B2 C1 Ca3 N6 Na2 in No. 134 by r2SCAN0 → magnetization M 0.00 μ_B/atom
FrRu2P2 (francium ruthenium phosphide) in No. 129 by DFT-r2SCAN → magnetization M 0.00 μ_B/atom
intermetallic V2Re in No. 139 by BEEF-vdW → magnetization M 0.00 μ_B/atom
Hg2ZnS3 (mercury zinc sulfide) in No. 36 by DFT-r2SCAN → magnetization M 0.00 μ_B/atom